Calculated properties

Crystal, Symmetry, Case, Functional, Remark, Result
amorphous Si3N4 terminated with 4.3 F and 4.3 NH per nm², -, "O atom (bonded to H and C, and to Si of the surface; donating an H bond to N) of intact adsorbed EtOH, adsorbed at an areal density of 0.86/nm²", r2SCAN ΔSCF on r2SCAN+rVV10 geometries, "not checked against measurements; one small patch, and a learned potential made the glass; the surface is metastable, as it has a lower form", O 1s core-electron binding-energy shift with respect to O bonded to H and C in gaseous C2H5OH -0.07 eV; initial-state part of the O 1s shift (relative to O bonded to H and C in gaseous EtOH) 1.99 eV; final-state (screening) part of the O 1s shift (relative to O bonded to H and C in gaseous EtOH) -2.06 eV
In-Zn-O in the amorphous phase (In:Zn at. ratio 1:3), -, "O atom (bonded to 4 Zn; 2.47 Å from the defect) at an O vacancy holding one H (charge -1; as H on metal; the missing O was bonded to 2 In and 1 Zn; nearest metals Zn at 1.9 Å, In at 2.1 Å, In at 2.2 Å, Zn at 2.6 Å and Zn at 2.9 Å)", HSE06 on r2SCAN geometries, "such values missed their lab check; a learned potential made the glass; it may ionize in a larger cell; metals trap two of the electrons, and in HSE06 such forms are almost never as stable as charge +1; the sign means little, as η is near 1", ¹⁷O quadrupolar coupling constant C_Q 2.57 MHz
reaction Al(CH3CH(CH2)CH3)3* → Al(CH3CH(CH2)CH3)2* + CH3CH(CH2)CH3* on Al/Ni-terminated NiAl(110) precovered with 1.8 CH3CH(CH2)CH3 per nm², -, simulation cell of 1.64 nm² in the surface plane, r2SCAN+rVV10//rev-vdW-DF2, the same calculation in rev-vdW-DF2 missed its lab check on clean surfaces' barriers; an adsorbed state may be short-lived, Ea from the adsorbed reactant 0.02 eV
rutile SnO2, P42/mnm, "Bi_Sn, charge 0, spin 1/2, about D2h symmetry, nucleus: O with 2 Sn at 2.05 Å and 1 Bi at 2.18 Å, 2.18 Å from the atom with the most spin, mean of 4 alike", hybrid DFT (HSE06), -, isotropic ¹⁷O hyperfine constant A_iso -73.9 MHz; ¹⁷O dipolar hyperfine coupling T (A∥ = a_iso + 2T) -18.6 MHz; electric quadrupole interaction constant eQV_zz/h of O-17 6.74 MHz; η 0.11; atomic spin population (Voronoi partitioning) 0.112 electrons; s-orbital spin population in the atom's PAW sphere 0.009 electrons
gas-phase protonolysis MoO2Cl2 + CH3C(O)OH → MoO2(CH3C(O)O)Cl + HCl, -, -, transition-state theory with Eckart tunneling on ωB97M-V//ωB97X-D3(BJ), this method missed its lab check on rates, common logarithm of the limiting high-pressure reaction probability per collision at 100 °C -8.3; common logarithm of the limiting high-pressure reaction probability per collision at 200 °C -7.7; common logarithm of the limiting high-pressure reaction probability per collision at 300 °C -7.4; common logarithm of the limiting high-pressure reaction probability per collision at 400 °C -7.1
W, Im-3m, "O_i, supercell, N_sites = 108", DFT (r2SCAN), not checked against measurements, "stabilization energy relative to O sitting off-center in the W vacancy (positive if more stable, any replaced atom going to the bulk) 0.27 eV"
hydroxylated α-Al2O3(0001) with 15.3 bridging OH/nm², -, "reaction (O)2AlMe* + H2O → (O)2Al(OH)* + CH4 (co-reactant's ligand exchange; following O-H* + AlMe3 → O-AlMe2* + CH4 and then O-H* + O-AlMe2* → (O)2AlMe* + CH4; the grafted Al is bonded to two O and one OH of the surface), 1.37 nm² slab cell", HSE06-D3(BJ)//r2SCAN+rVV10, not checked against measurements, "pre-reaction adsorption energy, negative when bound -0.66 eV; reaction energy from separated reactants to separated products -1.44 eV; product-complex energy relative to the separated reactants (products adsorbed, not yet desorbed) -1.64 eV; E_des of the gaseous product 0.20 eV"
Co, P63/mmc, "surface step with line direction [-12-10] on the (10-10) plane, monolayer-high step on the unreconstructed (40-41) vicinal surface, 15.8 Å wide terraces with closely spaced top two planes, PBEsol minimum-energy edge termination with 8-fold coordinated Co as its least coordinated atom", DFT-PBEsol, -, drop in ledge energy per repeat length on geometry optimization 11 meV; total coordination deficit per step period relative to the terraces (r_cut = 2.92 Å) 1; repeat distance along the step 2.45 angstrom; step height 2.13 angstrom
bare TiSi2 (001) substrate (C54 phase), -, "N atom (bonded to 2 H and C, and to Ti of the surface) of intact adsorbed MeNH2, adsorbed at an areal density of 0.64/nm²", r2SCAN+rVV10, "the thin slab distorts; the surface is metastable, as it has a lower form", N-H bond distance 1.02 angstrom; N-C bond distance 1.48 angstrom; adsorbate–surface N–Ti bond length 2.24 angstrom; height relative to the topmost heavy atom of the surface before adsorption 2.3 angstrom
"aqueous oxidation of the Si-H bond of Si-H at a corner of a ten-atom cage cut from silicon and capped with H, as on a (111) face (a cluster model of silicon) by H2O2 with HF", -, "3 extra explicit H2O, preassociated etchant at 1 mol/L, concerted oxidation", LC-ωPBE-D3(BJ)/SMD//B3LYP-D4, this method missed its lab check; the change with temperature is unreliable, log10(k_Eyring/s⁻¹) per bond at 80 °C with 1 mol/L pre-associated etchant -13.3
amorphous In-Ga-Zn-O (In:Ga:Zn = 10:1:1), -, "O atom (neighbours Zn at 2.12 Å (which has 5 O), In at 2.13 Å (6 O), In at 2.14 Å (6 O), In at 2.26 Å (4 O); 3.0 Å from the defect) at an O vacancy holding one H (charge -1; as H on metal; the missing O was bonded to 4 In; nearest metals In at 2.0 Å, In at 2.4 Å, Zn at 2.6 Å, In at 2.8 Å and In at 2.8 Å)", DFT (r2SCAN), "not checked against measurements; a learned potential made the glass; it may ionize in a larger cell; metals trap two of the electrons, and in HSE06 such forms are almost never as stable as charge +1; includes a lasting rearrangement of the glass; without the cell's charged background, about 0.2 eV higher per unit of positive charge; with the core hole its sign may differ", "initial-state O 1s binding energy relative to the average for oxygen in the defect-free film 0.29 eV; O 1s binding energy shift in the initial-state approximation, relative to the same atom without the defect 0.57 eV"
reaction Co(iPr-amd)2* → Co(CH3CH(CH2)NC(CH3)NCH(CH3)CH3)(iPr-amd)* + H* on Co/Si-terminated CoSi(100) precovered with 0.6 iPr-amd per nm², -, "1.56 nm² cell, iPr-amd: N,N'-diisopropylacetamidinate", rev-vdW-DF2, "this method missed its lab check on clean surfaces' barriers; the barrier may be far too high, as the path may not begin at the reactant's lowest pose; the clean surface was searched harder than the layer; it binds differently on the clean surface", "transition-state energy relative to that on the clean surface, both referenced to the gas phase 2.34 eV"
Ru(chd) adsorbed on Ru/Si-terminated CsCl-type RuSi(110) precovered with 14.4 Si per nm², -, "0.97 nm² cell, chd: 1,3-cyclohexadiene", r2SCAN+rVV10//rev-vdW-DF2, the same calculation in rev-vdW-DF2 missed its lab check on clean surfaces; the surface itself rearranges, "E_f [reference phases: Ru(s), CH4(g), H2(g)] 5.29 eV; ΔE_ads relative to the clean surface (positive = weaker adsorption) -1.14 eV"
MgAl2O4 spinel, Fd-3m, interstitial Ta, hybrid DFT (HSE06), a lower state may be missing; this method missed its lab check, highest stable charge state 5 e
pristine Ru(0001), -, "band of the rock of CH3 bonded to N (2 modes per cell) at the reacting site after the step NMe2* → NMe* + CH3* (earlier: NMe2 is adsorbed alone), lateral cell size 1.0 nm²", rev-vdW-DF2, such values missed their lab check in r2SCAN+rVV10; the product may have lower forms, intensity-weighted band centre (harmonic) 1062 1/cm
amorphous InGaZnO4 of low density (4.75 g/cm³), -, "O atom (bonded to 1 Ga and 2 Zn; 3.34 Å from the defect) at two interstitial H from a split H2 (charge 0; as one H on metal and a hydroxyl; the metals nearest to either H are In at 1.7 Å, Zn at 2.4 Å, Zn at 2.4 Å, In at 2.8 Å and Zn at 3.4 Å)", HSE06 on r2SCAN geometries, such values missed their lab check; a learned potential made the glass; the structure isn't a minimum in HSE06, ¹⁷O quadrupolar coupling constant C_Q 5.29 MHz
MgO(100)-supported Mn_4 cluster (bare support), -, "lowest-energy structure found, unreacted with the surface", rev-vdW-DF2, the same calculation in r2SCAN+rVV10 missed its lab check, binding energy per atom relative to isolated adatoms (positive = bound) 0.86 eV; energy to remove one atom from the cluster as an isolated adatom 1.66 eV; average energy per atom needed to remove all atoms of the cluster from the surface to vacuum as free atoms 1.72 eV; energy cost of dividing into two surface-bound clusters with 2 and 2 atoms 2.28 eV
gaseous Ir(SiH3)(CO)4, -, name: tetracarbonyl(silyl)iridium, G0W0@ωB97X-D3(BJ)//ωB97X-D3(BJ), not checked against measurements, "binding energy of occupied level 7 counted down from the HOMO, degenerate levels counted once 16.8 eV; binding energy of occupied level 8 counted down from the HOMO, degenerate levels counted once 17.1 eV; binding energy of occupied level 9 counted down from the HOMO, degenerate levels counted once 18.0 eV; binding energy of occupied level 10 counted down from the HOMO, degenerate levels counted once 19.3 eV; binding energy of occupied level 11 counted down from the HOMO, degenerate levels counted once 20.1 eV; binding energy of occupied level 12 counted down from the HOMO, degenerate levels counted once 35.0 eV"
β-Ga2O3, C2/m, "F_O–V_Ga pair, mean bond lengths 1.84 Å to the 4 O neighbours of the Ga site and 1.91 Å to the 3 Ga neighbours of the O site, net magnetization 3 μB at charge +1 and 2 μB at charge 0, metastable configuration of charge +1", HISS, "the carrier changes its orbital on the way; the host also self-traps holes; such barriers missed their lab check, and real ones can be far lower", "nonradiative hole capture barrier in the Marcus approximation, charge state 0 before capture 0.03 eV"
reaction IrCp(CO)2* → Ir(cyclo[CCHCHCHCH])(CO)2* + H* on Ir(111) precovered with 7.4 O per nm², -, simulation cell of 1.61 nm² in the surface plane, harmonic transition-state theory on RPBE//rev-vdW-DF2, "the barrier may be far too high, as the path may not begin at the reactant's lowest pose; may be too fast, as any rise to the separated fragments isn't counted", "log10 of the forward rate constant in s⁻¹ at 200 °C -7.2; log10 of the forward rate constant in s⁻¹ at 300 °C -3.7; log10 of the forward rate constant in s⁻¹ at 400 °C -1.2; log10 of the probability of reaction per impinging gas molecule at 300 °C, provided the layer does not block it -20.8"
parallel-plate capacitor of wurtzite-type Al0.67Sc0.33N(0001) with both Nb(111) plates grounded, -, "8 cation layers, cation-ordered alloy with the minority species in zigzag chains, body-centered cubic Nb strained into lattice match with the film, sharp-interface monodomain model", TASK on r2SCAN+rVV10 geometries, the same calculation in r2SCAN+rVV10 missed its lab check; the electrode is strained by up to 5.3%; includes any change in the interface's bonding, change in electron Schottky barrier height on polarization reversal (P away from minus toward the electrode) 0.22 eV
cubic Y2O3, -, "Ge_Y–O_i pair, charge 0, spin 1/2, on the Y site with 6 O at a mean 2.28 Å, about C1 symmetry, nucleus: O with 4 Y at 2.23 to 2.42 Å and 1 O at 2.53 Å, 2.53 Å from the atom with the most spin", r2SCAN on HSE06 geometries, this charge is never the stable one; in a test radical the isotropic part was over 25% off the all-electron value, isotropic ¹⁷O hyperfine constant A_iso -20.4 MHz; ¹⁷O dipolar hyperfine coupling T (A∥ = a_iso + 2T) -11.4 MHz
loss of H⁺ from [Au(C3H4N2)(H2O)]⁺ to give [Au(C3H4N2)(OH)] in water, -, "ligand, in any protonation state: pyrazole", r2SCAN-D4/SMD//B3LYP-D4 with no outer waters and a literature proton hydration energy, the same calculation in ωB97M-V/SMD missed its lab check; the method's mean absolute error on like measurements is 4.0 log units, acid dissociation constant (pKa) at 25 °C 2.2
amorphous In-Ga-Zn-O (In:Ga:Zn = 4:1:1), -, "O atom (bonded to 1 In, 1 Ga and 2 Zn; 3.61 Å from the defect) at interstitial H (charge +1; as a hydroxyl; nearest metals Zn at 2.4 Å, Zn at 2.5 Å, In at 2.6 Å, Ga at 2.6 Å and Ga at 2.8 Å)", HSE06 on r2SCAN geometries, such values missed their lab check; a learned potential made the glass, ¹⁷O quadrupolar coupling constant C_Q -3.00 MHz
"(OH + H)/AlN(10-10) at full coverage (one OH atop each surface Al, one H atop each surface N)", -, "band of the rock of CH3 bonded to Si (mixed with the bend of OH bonded to Al; the higher in wavenumber of 2 such; 4 modes per cell) at the reacting site after the step O-H* + SiMe3(NMe2) → O-SiMe3* + HNMe2, lateral cell size 0.9 nm²", DFT-PBEsol, the product may have lower forms, intensity-weighted band centre (harmonic) 840 1/cm
"a 4-atom Sn cluster on TiN(111), with a full layer of NH in the places of the next N", -, "lowest form found, unreacted with the surface", r2SCAN+rVV10, this method missed its lab check; a lower flat form between the capping groups may have been missed; includes a change of depth between the clusters; an idealized termination, energy cost of dividing into two surface-bound clusters with 2 and 2 atoms 1.59 eV
"tetragonal P42/nmc Hf0.5Zr0.5O2 with Sc and V substituting 9.38% and 9.38% of the cations, respectively", -, "relaxed lattice parameters and positions (zero stress), one Hf13Zr13Sc3V3O64 SQS, no configurational averaging", r2SCAN+rVV10, -, unit-cell volume per cation site 33.17 Å3
bare wz-ZnO(10-10), -, "ligand transfer O* + SOF2 → O-SOF* + F*, which hands F to a top Zn atom (originally bonded to 3 O), lateral cell area of 1.34 nm²", transition-state theory on ωB97M-V//r2SCAN+rVV10, not checked against measurements, "common logarithm of the reaction frequency per free site in s⁻¹ at 150 °C, gas supplied at 1 Torr 3.6; common logarithm of the reaction frequency per free site in s⁻¹ at 250 °C, gas supplied at 1 Torr 3.0; common logarithm of the reaction frequency per free site in s⁻¹ at 350 °C, gas supplied at 1 Torr 2.6; log10 of the rate constant (s⁻¹) from the adsorbed state at 150 °C 5.4; log10 of the rate constant (s⁻¹) from the adsorbed state at 250 °C 6.6; log10 of the rate constant (s⁻¹) from the adsorbed state at 350 °C 7.5"
"La/Cl co-substituted polar orthorhombic Hf0.5Zr0.5O2, La at 6.25% of the cation sublattice and Cl at 3.12% of the anion sublattice", -, "no applied stress, random alloy modelled by one Hf15Zr15La2O62Cl2 SQS, single-domain, axis convention: 1 the longest axis, 3 parallel to P on the fluorite-referenced branch", r2SCAN+rVV10, not checked against measurements, elastic stiffness constant C11 352 GPa; elastic stiffness constant C22 349 GPa; elastic stiffness constant C33 342 GPa; elastic stiffness constant C23 118 GPa; elastic stiffness constant C13 100 GPa; elastic stiffness constant C12 143 GPa
"GaN(10-10) terminated by one OH per top Ga and one H per top N, loaded with 2.0 HF/nm²", -, lateral cell area of 0.99 nm², r2SCAN+rVV10, "a rebuilt layer, which a real surface needn't reach", "mean net atomic charge (Bader) before modification, surface Ga that gains 1 added F neighbours 1.75 e; mean Bader charge of surface Ga bonded to 1 added F, after modification 1.88 e; avg. Ga-N back bond length, surface before modification, intact bonds, surface Ga with 1 added F 1.945 angstrom; mean bond distance from surface Ga carrying 1 added F to its back-bonded N neighbors, intact bonds, after modification 2.016 angstrom"
(110) surface of diamond covered with hydrogen except at the reaction site, -, "reaction CH3* → CH3(g) (desorption of a radical) at a surface C atom, H on an adjacent C, 1.07 nm² surface cell", ωB97M-V//r2SCAN+rVV10, not checked against measurements, E_desorption 3.20 eV
anatase TiO2, -, "Ca hopping between interstitial positions, path: the lowest for long-range travel, charge +2", DFT (r2SCAN), a rival form or path lies close; not checked against measurements, "lowest principal value of the migration dipole tensor, P_saddle − ⟨P_ground⟩ with the ground state averaged over its orientations (positive when it dilates the lattice) -10.4 eV; middle eigenvalue of ΔP = P_saddle − ⟨P_ground state⟩, with ⟨ ⟩ the average over orientations (positive for lattice expansion) 4.4 eV; maximum eigenvalue of the elastic dipole difference P_saddle − ⟨Pgs⟩, with ⟨ ⟩ the average over orientations (positive = expansive) 18.5 eV"